Simulation summary

Task: estimate the r2SCAN+rVV10 result for one NH3 molecule in a-As₂Se₃ (at rest in the lowest-energy site of one cell, centered 2.97 Å from the nearest atom of the pristine glass, shortest contact N–As 2.64 Å) (remark: a learned potential made the glass).
Answer: ω_harm of the guest (highest mode, fixed host) 3540 cm-1, 2nd highest harmonic frequency of the guest (host atoms fixed) 3520 cm-1, 3rd highest harmonic frequency of the guest (host atoms fixed) 3400 cm-1, 4th highest harmonic eigenfrequency of the guest with the glass immobilised 1610 cm-1, 5th highest harmonic eigenfrequency of the guest with the glass immobilised 1600 cm-1 and 6th highest harmonic eigenfrequency of the guest with the glass immobilised 1080 cm-1

Q: What does B3LYP-D4/C-PCM give for the intermediate in the aqueous cleavage of the Sn-O bond of Sn(CH3)2(OH)-OSn(OH)2CH3 (a cluster model of a tin-oxo resist) by H2O2 (keeping its O-O bond) (3 further explicit waters, etchant at 1 mol/L, a path on which the metal first binds the new group; at this point: with the bond whole and a new group other than water on the metal)?
A: The Sn(central)–O(leaving) bond length is 2.098 angstrom.

Q: What does r2SCAN-D4//ωB97X-D3(BJ) give for the BCl₂ + NC₄H₈ dissociation channel of the isolated BCl₂(NC₄H₈) molecule (ligand: pyrrolidino) (remark: not checked against measurements)?
A: The bond dissociation energy at 0 K is 4.99 eV.

Task: estimate the r2SCAN+rVV10 result for indium replacing germanium (In_Ge) in Ge₄SeS₃ (P1̄) (ordered compound, not a random alloy, Wyckoff site 2i, 3 × S at d_avg = 2.44 Å) (remark: this charge state isn't settled).
Answer: nearest-neighbour In–S distance, charge state +1 2.56 angstrom and off-centre displacement of the In atom at charge +1 0.52 angstrom

Task: estimate the optB88-vdW//rev-vdW-DF2 result for Ni(CH₂CHCH) adsorbed on the Al-terminated NiAl(100) surface (remark: the same calculation in rev-vdW-DF2 missed its lab check).
Answer: formation energy with Ni(s), CH₄(g) and H₂(g) as reference states 1.57 eV

Task: estimate the r2SCAN+rVV10 result for a surface Ir atom (bonded to 9 Ir, and to Si of the adsorbate; 0.1 Å above the adsorbate-free surface's top heavy atom) beside reacted SiH2(NHtBu)2 (split into C8H20N2Si (on Ir) and 2 × H (on Ir)) on bare Ir(111) slab (adsorbed at an areal density of 0.63/nm²) (remark: other products may be lower).
Answer: shortest Ir-Ir bond distance 2.68 angstrom, max. Ir-Ir bond distance 2.79 angstrom and Ir(surface)-Si(adsorbate) bond distance 2.32 angstrom

Task: estimate the GGA-PBEsol result for co-substituted antipolar Pbca-ZrO₂ with Sc at a cation fraction of 6.25% and Cl at an anion fraction of 3.12% (fully relaxed, single Zr₃₀Sc₂O₆₂Cl₂ SQS) (remark: not checked against measurements).
Answer: energy relative to the polar orthorhombic Pca2_1 phase -14.7 meV per formula unit

Task: estimate the ωB97M-V//ωB97X-D3(BJ) result for the protonolysis reaction SiH(CH₃)₂(OCH₃)(g) + CH₃OH(g) → SiH(CH₃)(OCH₃)₂(g) + CH₄(g).
Answer: molar reaction enthalpy ΔrH at T = 298 K -115.8 kJ mol⁻¹, Gibbs free energy of reaction at 100 °C and 1 bar -105.8 kJ mol⁻¹, Gibbs free energy of reaction at 200 °C and 1 bar -102.4 kJ mol⁻¹, Gibbs free energy of reaction at 300 °C and 1 bar -98.9 kJ mol⁻¹ and Gibbs free energy of reaction at 400 °C and 1 bar -95.2 kJ mol⁻¹

Q: What does HISS give for technetium replacing aluminum (Tc_Al) in wurtzite aluminum nitride (P6₃mc) (N↑ − N↓ equivalent to 5 μB at q = -1 and 4 μB at q = -2) (remark: such values missed their lab check)?
A: The reorganization energy in charge state -1, from the optimized geometry of charge state -2 is 0.87 eV, the SHR in charge state -1, from the geometry of charge state -2 is 26, the effective harmonic phonon energy of the q = -1 potential energy curve in the -1/-2 configuration coordinate diagram is 28 meV, the reorganization energy in charge state -2, from the optimized geometry of charge state -1 is 0.68 eV, the SHR in charge state -2, from the geometry of charge state -1 is 20 and the effective harmonic phonon energy of the q = -2 potential energy curve in the -1/-2 configuration coordinate diagram is 26 meV.

Task: estimate the GGA-PBEsol result for interfacial diffusion of Si at the Ru(0001)/TiN(111) coincidence interface with N-terminated TiN (domain-matched at 16:13 surface unit cells, 13.9° twist, TiN carrying strains of 0.3% and 0.3%) (remark: the same calculation in r2SCAN missed its lab check; an idealized interface).
Answer: solute segregation energy from the preferred site in bulk ruthenium (negative for binding) -0.62 eV

Q: What does HSE06-D3(BJ)//r2SCAN+rVV10 with a CCSD(T) cluster correction give for the etch step (*O)3Si(CH3) + HF(g) + H2O(g) → (*O)3SiF + CH4(g) + H2O(g) (HF replacing CH3, with H2O as the proton's relay) on α-cristobalite SiO2(101) with 4.9 single silanols per nm² (1.63 nm² cell) (remark: r2SCAN+rVV10 missed its lab check on barriers; a higher saddle may lie on the way; a lower path may exist; other bonds change too)?
A: The barrier height ΔE‡ above the adsorbed pre-reaction complex is 2.37 eV, the energy of the transition state with respect to the infinitely separated reactants is 1.17 eV and the activation energy of the reverse reaction starting from the adsorbed products is 3.00 eV.

Task: estimate the rev-vdW-DF2 result for an ordered monolayer of the phosphonic acid C18H39O3P (R-PO(OH)2 → RPO3* + H2, R = octadecyl) on adsorbate-free Co(0001) surface (1-molecule cell, 3.81 molecules/nm²) (remark: this kind of calculation missed its lab check; such tilts were far too large).
Answer: chain tilt θt away from the perpendicular to the surface 46 degrees